Calculated properties

We ran r2SCAN+rVV10 on Sr2ZnTe3 (Pnma) and found that its mean Bader charge (Sr) is 1.50 e, its mean Bader charge (Zn) is 0.56 e and its mean Bader charge (Te) is -1.18 e.